DFT results

transition-state theory on rev-vdW-DF2//r²SCAN+rVV10 predicts that the reaction [C6H6N]* + Hf(MeCp)2Me2 → Me* + [C6H6N]Hf(MeCp)2Me (Hf(MeCp)2Me2 = dimethylbis(methylcyclopentadienyl)hafnium) at a full inhibitor layer of aniline (bound by aniline + OH* → C6H6N* + H2O; 4.2 per nm²), less one molecule per cell, on amorphous HfO2 surface bearing 6.7 OH groups per nm² (at a gas pressure of 10 Pa, in a 1.19 nm² simulation cell) (remark: not checked against measurements; one patch of a glass that a learned potential made; with estimated vibrations) has a Arrhenius activation energy of desorption of the gaseous product (250 °C) of 0.99 eV and a log10 of the rate constant of desorption of the gaseous product in s⁻¹ (250 °C) of 10.3.

transition-state theory on HSE06-D3(BJ)//r²SCAN+rVV10 predicts that the reaction N-H* + ZrCl4 → N-ZrCl3* + HCl on amorphous Si3N4, surface groups: 4.3 NH2/nm² + 4.3 NH/nm² (at a gas pressure of 10 Pa, in a 1.16 nm² simulation cell) (remark: not checked against measurements; its edge-sharing tetrahedra may be unusually reactive; one patch of a glass that a learned potential made; the slab has a lower form; with estimated vibrations) has a Arrhenius activation energy of desorption of the gaseous product (250 °C) of 0.41 eV and a log10 of the rate constant of desorption of the gaseous product in s⁻¹ (250 °C) of 11.3.

transition-state theory on optB88-vdW//r²SCAN+rVV10 predicts that the reaction [C2H3O2]* + Mo(cht)(CO)3 → [C2H3O2]Mo(cht)(CO)2* + CO (Mo(cht)(CO)3 = tricarbonyl(cycloheptatriene)molybdenum) at a full inhibitor layer of acetic acid (bound by AcOH + OH* → C2H3O2* + H2O; 5.4 per nm²) on amorphous Al2O3 surface bearing 7.2 OH groups per nm² (at a gas pressure of 10 Pa, in a 1.11 nm² simulation cell) (remark: not checked against measurements; one patch of a glass that a learned potential made; the reference layer relaxed to a lower form; the slab has a lower form; with estimated vibrations) has a Arrhenius activation energy of desorption of the gaseous product (250 °C) of 0.30 eV and a log10 of the rate constant of desorption of the gaseous product in s⁻¹ (250 °C) of 11.4.

transition-state theory on rev-vdW-DF2//r²SCAN+rVV10 predicts that the reaction OH* + Hacac → acac* + H2O (Hacac = acetylacetone (enol)) on amorphous WO3 with 4.1 OH per nm² (a model of tungsten's native oxide) (1.46 nm² cell, gas at 10 Pa) (remark: not checked against measurements; one patch of a glass that a learned potential made; other bonds change too; with estimated vibrations) has a Arrhenius activation energy of desorption of the gaseous product (250 °C) of 0.43 eV and a log10 of the rate constant of desorption of the gaseous product in s⁻¹ (250 °C) of 12.3.

transition-state theory on optB88-vdW//r²SCAN+rVV10 gives the reaction N-H* + HfCl4 → N-HfCl3* + HCl on (111)-oriented TiN terminated by a full monolayer of NH instead of the next plane of nitrogen (at a gas pressure of 10 Pa, in a 0.93 nm² simulation cell) (remark: not checked against measurements) a Arrhenius activation energy of desorption of the gaseous product (250 °C) of 0.38 eV and a log10 of the rate constant of desorption of the gaseous product in s⁻¹ (250 °C) of 10.7.

transition-state theory on optB88-vdW//r²SCAN+rVV10 predicts that the reaction [C5H13O2Si]* + Ru(chd)(CO)3 → [C5H13O2Si]Ru(chd)(CO)2* + CO (Ru(chd)(CO)3 = tricarbonyl(1,3-cyclohexadiene)ruthenium) at a full inhibitor layer of trimethoxy(propyl)silane (bound by Si(nPr)(OMe)3 + H* → SiC5H13O2* + CH4O; 2.8 per nm²) on amorphous SiO2 surface bearing 4.1 OH groups per nm² (at a gas pressure of 10 Pa, in a 1.45 nm² simulation cell) (remark: not checked against measurements; one patch of a glass that a learned potential made; the slab has a lower form; with estimated vibrations) has a Arrhenius activation energy of desorption of the gaseous product (250 °C) of 0.14 eV and a log10 of the rate constant of desorption of the gaseous product in s⁻¹ (250 °C) of 10.7.

transition-state theory on HSE06-D3(BJ)//r²SCAN+rVV10 predicts that the reaction O-H* + Ru(EtCp)2 → O-Ru(EtCp)* + EtCpH (Ru(EtCp)2 = bis(ethylcyclopentadienyl)ruthenium) at a full inhibitor layer of acetylacetone (enol) (bound by Hacac + OH* → C5H7O2* + H2O; 3.1 per nm²), less one molecule per cell, on amorphous Ta2O5 surface bearing 4.7 OH groups per nm² (at a gas pressure of 10 Pa, in a 1.27 nm² simulation cell) (remark: not checked against measurements; one patch of a glass that a learned potential made; the slab has a lower form; with estimated vibrations) has a Arrhenius activation energy of desorption of the gaseous product (250 °C) of 1.18 eV and a log10 of the rate constant of desorption of the gaseous product in s⁻¹ (250 °C) of 8.2.

transition-state theory on optB88-vdW//r²SCAN+rVV10 gives the reaction [C4H3N]H* + Hf(NMe2)4 → [C4H3N]Hf(NMe2)3* + HNMe2 (Hf(NMe2)4 = tetrakis(dimethylamido)hafnium) at a full inhibitor layer of pyrrole (bound by pyrrole → C4H4N* + ½ H2; 4.7 per nm²) on clean (110) facet of W (at a gas pressure of 10 Pa, in a 1.48 nm² simulation cell) (remark: not checked against measurements; with estimated vibrations) a Arrhenius activation energy of desorption of the gaseous product (250 °C) of 0.72 eV and a log10 of the rate constant of desorption of the gaseous product in s⁻¹ (250 °C) of 11.2.

transition-state theory on rev-vdW-DF2//r²SCAN+rVV10 predicts that the reaction C2H5O* + H2O → EtOH + OH* at a full inhibitor layer of ethanol (bound by EtOH → C2H5O* + ½ H2; 5.7 per nm²) on bare Ru(0001) (1.57 nm² cell, gas at 10 Pa) (remark: r2SCAN+rVV10 missed its lab check on layers' densities and losses) has a Arrhenius activation energy of desorption of the gaseous product (250 °C) of 0.59 eV and a log10 of the rate constant of desorption of the gaseous product in s⁻¹ (250 °C) of 12.6.

transition-state theory on HSE06-D3(BJ)//r²SCAN+rVV10 gives the reaction O-H* + HfCp2Cl2 → O-Hf(C5H5)2Cl* + HCl (HfCp2Cl2 = dichlorobis(cyclopentadienyl)hafnium) on amorphous TiO2 surface bearing 4.1 OH groups per nm² (at a gas pressure of 10 Pa, in a 1.46 nm² simulation cell) (remark: not checked against measurements; one patch of a glass that a learned potential made) a Arrhenius activation energy of desorption of the gaseous product (250 °C) of 0.62 eV and a log10 of the rate constant of desorption of the gaseous product in s⁻¹ (250 °C) of 9.3.

transition-state theory on optB88-vdW//r²SCAN+rVV10 predicts that the reaction Ru(CO)3(tmm·H)* + H2 → Ru(CO)2(tmm·H)(H2)* + CO on hydroxylated monoclinic ZrO2(-111), with 4.5 bridging OH per nm², carrying the product of O-H* + Ru(tmm)(CO)3 → O-Ru(CO)3(tmm·H)* (1.33 nm² cell, gas at 10 Pa) (remark: not checked against measurements) has a Arrhenius activation energy of desorption of the gaseous product (250 °C) of 0.36 eV and a log10 of the rate constant of desorption of the gaseous product in s⁻¹ (250 °C) of 11.8.

transition-state theory on optB88-vdW//r²SCAN+rVV10 gives the reaction [C6H5S]* + HfCp(NMe2)3 → NMe2* + [C6H5S]Hf(C5H5)(NMe2)2 (HfCp(NMe2)3 = (cyclopentadienyl)tris(dimethylamido)hafnium) at a full inhibitor layer of benzenethiol (bound by PhSH → C6H5S* + ½ H2; 5.4 per nm²), less one molecule per cell, on clean (111) facet of Cu (at a gas pressure of 10 Pa, in a 1.48 nm² simulation cell) (remark: not checked against measurements; a surface atom is drawn up, over an unknown barrier; the separated products may be too high; with estimated vibrations) a Arrhenius activation energy of desorption of the gaseous product (250 °C) of 1.57 eV and a log10 of the rate constant of desorption of the gaseous product in s⁻¹ (250 °C) of 3.0.